| formula | functional | d(Mo–C) at the transition state for the bond being cleaved [Å] | forming C-H bond distance at the TS [Å] | transition-state imaginary-mode wavenumber with immobile slab atoms, sign dropped [cm^-1] | q_Bader(ads) at the TS [e] | ZPE correction to the forward barrier [eV] |
|---|---|---|---|---|---|---|
| conversion of adsorbed MoO₂(CH₃)Cl and adsorbed hydrogen into adsorbed MoO₂Cl and adsorbed CH₄ on Mo(111) | rev-vdW-DF2 | 2.33 | 1.58 | 1032 | -1.97 | 0.02 |